1. PtCoO2(0001)/Li3As(0001) interface: r2SCAN+rVV10 shortest interatomic distance across the interface 1.87 angstrom, interfacial dipole 4.64 eV
2. SnO(001)/Ba2BiSbO6(01-12) interface: r2SCAN+rVV10 shortest interatomic distance across the interface 3.32 angstrom
3. Pm-3m YPt3(100) on P-43m Cu3TaTe4(100): r2SCAN+rVV10 shortest interatomic distance across the interface 2.63 angstrom, interfacial dipole 0.983 eV
4. InTe(111)/Bi2Te2Se(0001) interface: r2SCAN+rVV10 shortest interatomic distance across the interface 3.33 angstrom, interfacial dipole -0.244 eV
5. V(110)/CuInSe2(110) interface: r2SCAN+rVV10 shortest interatomic distance across the interface 2.46 angstrom, interfacial dipole 0.802 eV
6. Ti5Te4(110)/HfSiO4(110) interface: r2SCAN+rVV10 shortest interatomic distance across the interface 2.10 angstrom, interfacial dipole -0.191 eV
7. tetragonal YSi2(103)/MnTe(10-12) interface: r2SCAN+rVV10 shortest interatomic distance across the interface 2.61 angstrom, interfacial dipole -0.0393 eV
8. Al(111)/GeF2(101) interface: r2SCAN+rVV10 shortest interatomic distance across the interface 1.78 angstrom, interfacial dipole -0.601 eV
9. cubic C(111)/Ag2MoO4(110) interface: r2SCAN+rVV10 shortest interatomic distance across the interface 1.38 angstrom
10. Au(111)/CaPtF6(11-20) interface, fit 2: r2SCAN+rVV10 shortest interatomic distance across the interface 2.58 angstrom, interfacial dipole -0.605 eV
11. Ag(100)/CaCN2(01-12) interface: r2SCAN+rVV10 shortest interatomic distance across the interface 2.43 angstrom, interfacial dipole 1.12 eV
12. Nb3Te4(11-20)/InSiTe3(0001) interface: r2SCAN+rVV10 shortest interatomic distance across the interface 2.97 angstrom, interfacial dipole -0.116 eV
13. NdGa2(10-12)/LiF(100) interface: r2SCAN+rVV10 shortest interatomic distance across the interface 2.52 angstrom, interfacial dipole 0.890 eV
14. Pm-3m RuAl(110) on R-3m Sb2Te3(0001): r2SCAN+rVV10 shortest interatomic distance across the interface 2.61 angstrom, interfacial dipole 0.315 eV
15. Fm-3m LaTe(100) on P-3m1 Sm2O2S(0001): r2SCAN+rVV10 shortest interatomic distance across the interface 2.27 angstrom, interfacial dipole 0.100 eV
16. Ag(100)/KSnAs(10-10) interface: r2SCAN+rVV10 shortest interatomic distance across the interface 2.77 angstrom, interfacial dipole 1.32 eV